Within B3LYP-D4/C-PCM, the first transition state in the aqueous cleavage of the Sc-O bond of Sc(OH)2(H2O)-OSi(OH)3 (a cluster model of a silicate of Sc) by HF with H3O⁺ (3 further explicit waters, etchant at 1 mol/L, its parts already together, a path on which the metal first binds the new group; at this point: Sc-F forms) is found to have a length of the Sc–O bond to the leaving group of 1.948 Å, a magnitude of the unstable-mode frequency of 106 cm-1, an interatomic distance r(Sc-F) for the developing bond of 2.828 Å and an angle between the incoming and leaving groups at the reaction center of 81 degrees.
Within ωB97X-D3(BJ), the gas-phase protolysis Sc(Me-amd)Cp2 + CH3OH → Sc(CH3O)Cp2 + HMe-amd (HMe-amd: N,N'-dimethylacetamidine, Me-amd: N,N'-dimethylacetamidinate) is found to have a d(Sc–O) of the new bond in the first product of 1.90 Å, a MBO of the newly formed Sc–O bond in product 1 of 0.91, a charge on Sc in the first product from Hirshfeld population analysis of 0.49 e, a newly formed H–N bond distance in product 2 of 1.00 Å and a Mayer bond order of the new H-N bond in the second product of 0.97.